Calculated properties

Neutral Mg on the Ag site (site 4 of 5) in tetragonal Mg3Ag12Al [#123] (32-atom cell, chemical potentials of the pure elements) was studied in DFT-PBEsol, where its ΔEf equals 0.0 eV.
A neutral O vacancy in cubic Pd6BiO8 [#225] (30-atom cell, chemical potentials of the pure elements) was studied in DFT-PBEsol, where its ΔEf equals 2.9 eV.